Calculated properties

RbCu₂SnCl₈ (P-1) by r2SCAN+U+rVV10 → E_form -1.16 eV per atom
Ni10Ga3Al3 (Pm) by r2SCAN → E_form -0.47 eV per atom
KHC₄O₄Cl₂ (P1) by r2SCAN → E_form -0.92 eV per atom
Ce3NiPt2Pb2Sn (Amm2) by r2SCAN → E_form -0.88 eV per atom
Sc₆Ni₅Rh (Cmmm) by r2SCAN → E_form -0.56 eV per atom
Cs3NaBe2H8 (P-3m1) by r2SCAN → E_form -0.34 eV per atom
Au₂CuGa (Fm-3m) by r2SCAN → E_form -0.08 eV per atom
Ca₈PtAg₂ (C2/m) by r2SCAN → E_form -0.30 eV per atom
Tl₂CuI₂F₂ (P-1) by r2SCAN+rVV10 → E_form -1.20 eV per atom
Ge2BrCl3 (C2/m) by r2SCAN+rVV10 → E_form -0.81 eV per atom
Rb₄AcPa₃O₁₂ (Im-3m) by r2SCAN → E_form -3.02 eV per atom
Ca₈Rh₂Ag (Cm) by r2SCAN → E_form -0.23 eV per atom
ScRuGe₂ (Pbam) by r2SCAN → E_form -0.69 eV per atom
La₃Rh₂Cu₄ (C2/m) by r2SCAN → E_form -0.39 eV per atom
Bi4Mg(P2O7)4 (P1) by r2SCAN → E_form -2.08 eV per atom
AlSnO3 (P-31m) by r2SCAN → E_form -2.37 eV per atom
HgCdS₂ (Pnma) by r2SCAN+rVV10 → E_form -0.42 eV per atom
Li₂SrCaBi₂ (P-3m1) by r2SCAN+rVV10 → E_form -0.98 eV per atom
Pd8PtSb2 (Immm) by r2SCAN → E_form -0.31 eV per atom
Ca₅Cu₂Sn₅ (Immm) by r2SCAN → E_form -0.55 eV per atom
SrMn₂P₄ (I4/mmm) by r2SCAN → E_form -0.61 eV per atom
AgNb₃O₈ (Cm) by r2SCAN → E_form -2.49 eV per atom
Ta₄CuGaC₂ (P-6m2) by r2SCAN → E_form -0.45 eV per atom
Fe₂RhAl₄ (P2/m) by r2SCAN → E_form -0.45 eV per atom
LiInZrSe₃ (Cmcm) by r2SCAN → E_form -1.22 eV per atom
Na2Pd2USe4 (C2/m) by r2SCAN → E_form -1.06 eV per atom
Sc3Zn2Al4 (C2/m) by r2SCAN → E_form -0.49 eV per atom
Sc₆Fe₂Sn (Immm) by r2SCAN → E_form -0.23 eV per atom
AgScSi₂O₆ (C2/c) by r2SCAN → E_form -2.82 eV per atom
K2BiCu3F12 (C2/m) by r2SCAN+U → E_form -2.27 eV per atom
LiV₃O₃F₇ (P1) by r2SCAN+U → E_form -2.90 eV per atom
Ag₂PSe₅ (P1) by r2SCAN+rVV10 → E_form -0.01 eV per atom